First-principles data

DFT-HSE06 run on orthorhombic ordered Ba0.5Sr0.5Te2O6 (No. 38) finished: calculated band gap = 3.23 eV
PET-OMAD-S (machine-learned potential) run on orthorhombic ordered Zr0.5Ti0.5Si (No. 31) finished: formation energy = -0.93 eV/atom
DFT (LDA) run on MoSSe (P63mc), sheet, 2 layers (remark: doubtful) finished: ionization potential = 4.50 eV
DFT-PBEsol run on MgCuAs (P4/nmm), C substituting for As, 1 in 8 finished: substitution energy = 3.16 eV
DFT-r2SCAN run on orthorhombic Sn2Co3Mn3 (No. 38), Ti_Mn defect (site 1 of 2), 8.33% Ti doping (remark: doubtful) finished: density of states within about 0.4 eV of the Fermi level = 0.623 states/eV per atom, spin polarisation near the Fermi level = -33.08 %, net spin moment of the cell = 55.47 μB, largest spin moment on one atom = 3.372 μB
MS2 run on monoclinic NiTiHf2Si4 (No. 6) (remark: doubtful: it includes the strain energy of another functional's geometry) finished: energy of mixing from Ti3NiSi4 and Hf3NiSi4 in the Pm structure = 11.56 meV/atom
HSEsol run on orthorhombic SbSI (No. 62), Te_I defect, 12.5% Te doping finished: calculated widest gap near the Fermi level = 0.966 eV, calculated gap between filled and empty levels = 0.556 eV, net spin moment of the cell = 1 μB, largest spin moment on one atom = 0.440 μB [lab value: undoped SbSI (paraelectric, Pnma): optical gap 1.95 eV (300 K, optical absorption edge)]
PBE+rVV10L run on monoclinic SnTiS2Se2 (No. 12), freestanding sheet, 1-layer finished: work function = 5.86 eV
DFT-r2SCAN run on SnPtS3Se (Ima2), neutral S-on-Pt antisite, 24-atom cell finished: mean outward shift of the defect site's first shell of neighbours = 0.084 Å, largest shift of a host atom = 0.165 Å
DFT-PBEsol run on B2 MgLi (Pm-3m), (110) surface, 19.4 Å film finished: work function = 3.71 eV
PBE+D3(BJ) run on rhombohedral Bi2Te3 (No. 166), neutral Li_i defect, +1% biaxial (0001) strain, 35-atom supercell, Bi-rich conditions (remark: doubtful) finished: formation energy = -0.90 eV
r2SCAN0 run on tetragonal ordered Mg0.5Zn0.5O (No. 123), with -1.5% equibiaxial strain applied parallel to (001) finished: calculated widest gap near the Fermi level = 4.849 eV, calculated gap between filled and empty levels = 4.849 eV [lab value: Mg0.5Zn0.5O (alloy): band gap 4.5 eV (film)]